Computed values

| formula | symmetry | method | remark | V/N [Å3/atom] |
|---|---|---|---|---|
| tetragonal AgCaSbO4 | I-4, No. 82 | HSE | doubtful: it relaxed to a cell whose proportions differ from the given one's by over 8% | 20.0 |
| tetragonal Ti4NbC4 | I4/m, No. 87 | MACE-MPA-0 (machine-learned potential) | - | 11.5 |